With DFT-PBE, we obtain for the (110) surface plane of LiSn intermetallic (space group P2/m, No. 10) (5.4 Å thick film) a mean distance to the nearest neighbour of 2.905 Å, a distance between the film's outermost nuclei of 3.430 Å and a shortest distance between two atoms of 2.878 Å.
With r2SCAN+D3(BJ), we obtain for a 2D sheet of monoclinic InSe (space group C2/m, No. 12) (4L) a mean distance to the nearest neighbour of 2.670 Å, a height between the outermost atoms of 17.19 Å and a mean spacing of the layers of 4.656 Å.
With DFT-PBEsol, we obtain for the (11-20) surface plane of ordered NiP$_{0.5}$As$_{0.5}$ (space group P-6m2, No. 187) (7.0 Å thick film) a mean distance to the nearest neighbour of 2.231 Å, a distance between the film's outermost nuclei of 5.606 Å and a shortest distance between two atoms of 2.171 Å.
Calculations on the (11-20) surface of Al4PAs2Sb (space group P3m1) (6.1 Å film) with DFT-r2SCAN yield a mean distance to the nearest neighbour of 2.420 Å, a distance between the film's outermost nuclei of 4.927 Å and a shortest distance between two atoms of 2.297 Å.
With DFT (LDA), we obtain for the (110) surface plane of cubic AlN (space group F-43m, No. 216) (4.6 Å thick film) a mean distance to the nearest neighbour of 1.807 Å, a distance between the film's outermost nuclei of 3.055 Å and a shortest distance between two atoms of 1.775 Å.
Calculations on the (010) surface plane of iron nickel boride FeNiB$_2$ (space group Pmn2$_1$, No. 31) (5.1 Å thick film) with DFT-PBEsol yield a mean distance to the nearest neighbour of 1.917 Å, a distance between the film's outermost nuclei of 3.967 Å and a shortest distance between two atoms of 1.810 Å.
Calculations on a (11-20)-oriented film of molybdenum nitride MoN (roughly 9 Å in thickness, outermost Mo sites occupied by W) with DFT-PBE yield a mean distance to the nearest neighbour of 2.122 Å, a height between the outermost atoms of 7.079 Å and a distance from a replaced site to the nearest atom of the rest of the film of 2.069 Å.
Calculations on a sheet of ZrTiTe4 (space group P2/m) (1 layer) with PBE+D3(BJ) yield a mean distance to the nearest neighbour of 2.803 Å, a height between the outermost atoms of 3.645 Å, a lattice constant a of 3.777 Å and a lattice constant b of 6.606 Å.